{"compound": "t-HfO2 (001) slab in vacuum (P42/nmc, 6 cation layers)", "system": "planes indexed using lattice constants 3.6, 3.6, 5.2 Å, after adsorption of 2 NH3 on each face of the 25 Å² cell", "method": "r2SCAN on r2SCAN+rVV10 geometries", "remark": "not checked against measurements; it may have no barrier to the lower form; only metastable", "surface energy σ (mean of both faces, relative to the crystal and free NH3 at 0 K) [J m⁻²]": 0.56, "formation energy relative to monoclinic P21/c bulk and gas-phase NH3 at 0 K [meV per cation]": 294.8, "reaction energy per NH3 taken up by the bare film (negative if exothermic) [eV]": -0.737}
{"compound": "a free-standing (100) film of 6 cation layers cut from monoclinic (P21/c) ZrO2", "system": "with 2 × (O replaced by NH) on each face per 28 Å² cell", "method": "LDA on r2SCAN+rVV10 geometries", "remark": "not checked against measurements", "surface energy σ (mean of both faces, relative to the crystal and free NH3 and H2O at 0 K) [J m⁻²]": 2.71, "E_form referenced to monoclinic P21/c bulk and free molecular NH3 and H2O at 0 K [meV per cation]": 779.7, "substitution energy relative to the clean slab, per O replaced by NH, with NH3 as reactant and H2O as by-product (negative if exothermic) [eV]": 0.768}
{"compound": "freestanding (011)-oriented monoclinic Hf0.5Zr0.5O2 (P21/c) thin film with a thickness of 7 cation layers", "system": "Hf and Zr alternating from plane to plane, clean and uncapped", "method": "PBEsol on r2SCAN+rVV10 geometries", "remark": "not checked against measurements", "surface energy σ (mean of both faces) [J m⁻²]": 1.70, "E_rel (reference: bulk monoclinic P21/c) [meV per cation]": 569.9, "absolute difference in E_vac between the top and bottom surfaces [eV]": 0.38}